Task: estimate the DFT-r2SCAN result for ZrGa₇ (Fm-3m) (remark: doubtful).
Answer: density of states within about 0.2 eV of the Fermi level 0.475 states/eV per atom

Q: What does SevenNet-l3i5 (machine-learned potential) give for LiRhF₆ (R-3)?
A: The energy of formation is -1.8 eV per atom.

Task: estimate the DFT-r2SCAN result for ordered Hf₁.₅Ti₁.₅MoGa₂ (C2/m).
Answer: density 9.397 g/cm³, mean distance to the nearest neighbour 2.750 Å, lattice constant a 8.807 Å, lattice constant b 6.938 Å, lattice constant c 6.993 Å and β of the conventional cell 108.0 °

Task: estimate the TASK result for Li₃SeO₄F (P-43m).
Answer: mean electron mass 1.14 electron masses

Task: estimate the DFT-PBEsol result for ordered GeS₀.₆Te₀.₄ (C2/m).
Answer: volume 22 Å³ per atom

Q: What does DFT-r2SCAN give for Sn₃Si₃GeC₃ (Cm)?
A: The density is 5.370 g/cm³, the mean distance to the nearest neighbour is 2.088 Å, the lattice constant a is 20.14 Å, the lattice constant b is 3.404 Å, the lattice constant c is 5.112 Å and the β of the conventional cell is 104.3 °.

Task: estimate the DFT-HSE06 result for ZrTaSn₂S₄Se₄ (C2/m) (remark: doubtful: it includes the strain energy of another functional's geometry).
Answer: energy of formation -0.8 eV per atom

Q: What does SevenNet-0 (machine-learned potential) give for AgCuAsO4 (I-4)?
A: The energy of formation is -0.8 eV per atom.

Task: estimate the DFT-PBEsol result for GaTaO4 (C2/m).
Answer: static permittivity 14

Q: What does PBE0 give for W2SO5 (P4mm) (+1.5% biaxial strain in the (110) plane, other dimensions held)?
A: The computed band gap is 2.4 eV.

Task: estimate the HSE06+D3(BJ) result for ordered Ge₀.₅Si₀.₅C (P-6m2) (uniaxial strain ε = +1.5% along [1-100]).
Answer: computed band gap 2.2 eV

Task: estimate the AM05 result for Mn₄Zn₃GaGe₄ (Amm2) (remark: doubtful: it includes the strain energy of another functional's geometry).
Answer: energy of formation -0.1 eV per atom

Q: What does DFT (LDA) give for BeMgSe₂ (P-4m2)?
A: The bulk modulus is 65 GPa.

Q: What does HSEsol give for KBeSb (P-6m2) (remark: without LO-TO splitting)?
A: The top optical phonon is 522 cm⁻¹.

Q: What does PET-OMAD-S (machine-learned potential) give for TaTi₅C₃ (P31m) (remark: without LO-TO splitting)?
A: The top optical phonon is 681 cm⁻¹.

Q: What does DFT (LDA) give for K₂AgSbO₄ (I-4) ((001) biaxial strain, ε = +2%)?
A: The energy relative to the unstrained cell is 4.098 meV/atom and the mean in-plane stress, positive in tension is 1.924 GPa.

Q: What does DFT-PBEsol give for ordered GaP₀.₄Sb₀.₆ (Imm2)?
A: The shear modulus (Hill average) is 37.71 GPa, the Young's modulus (Hill average) is 93.97 GPa, the Poisson's ratio (Hill average) is 0.246, the Vickers hardness (empirical estimate) is 5.694 GPa, the longitudinal speed of sound in a polycrystal is 4.643 km/s and the transverse speed of sound in a polycrystal is 2.695 km/s.

Task: estimate the DFT-PBEsol result for Pb2Cd2S3Te (Cm) (-0.8% uniaxial strain along [010]).
Answer: energy relative to the unstrained cell 0.292 meV/atom and uniaxial stress, positive in tension -0.474 GPa

Task: estimate the TM result for Na₂Mg₂Si₂O₇ (P-31m).
Answer: mean electron mass 0.42 electron masses

Task: estimate the r2SCAN+D3(BJ) result for CuAlCOCl₄ (P-1).
Answer: longest distance from Cu to its first shell of neighbours 1.801 Å

Task: estimate the DFT (LDA) result for NiCo₂Sn₂ (P3m1).
Answer: volume 14 Å³ per atom

Task: estimate the BLYP+SOC result for Hf₂CrN₃ (Immm).
Answer: density of states within about 0.2 eV of the Fermi level 0.313 states/eV per atom, largest spin moment on one atom 2.353 μB and largest orbital moment on one atom, in size 0.010 μB

Q: What does LC-ωPBE give for NaLi₂MoF₆ (R-3) (uniaxial strain ε = -3% along [0001]) (remark: without LO-TO splitting)?
A: The top optical phonon is 539 cm⁻¹.

Q: What does BEEF-vdW give for LaY2Cu (P4mm) (remark: without LO-TO splitting)?
A: The top optical phonon is 133 cm⁻¹.